First-principles data

| formula | space group | theory | calculated band gap [eV] |
|---|---|---|---|
| CI3F3Si | C2/m | DD-RSH-CAM | 6.0 |
| Ba2GaAgO4 | P4/mmm | r²SCAN | 1.7 |